First-principles data

| formula | symmetry | method | instantaneous local moment (DFT+DMFT) [μB] | long-time local moment from DMFT [μB] | calculated paramagnetic-phase band gap from dynamical mean-field theory [eV] |
|---|---|---|---|---|---|
| Li3MnNb4O12 | P1 | PBEsol+DMFT at 600 K, paramagnetic | 4.821 | 4.80 | 0.0 |